Crystal & System & Functional & Remark & Quadrupole coupling C_Q of ¹⁷O [MHz] \\
\hline
a-InGaZnO4 cooled at a rate of 270 × 10¹² K/s & O atom (bonded to 1 In, 1 Ga and 2 Zn; 3.64 Å from the defect) at interstitial H (charge +1; as a hydroxyl; nearest metals Ga at 2.4 Å, In at 2.6 Å, In at 2.8 Å, Zn at 2.9 Å and Ga at 3.1 Å) & HSE06 on r²SCAN geometries & such values missed their lab check; a learned potential made the glass & 4.27 \\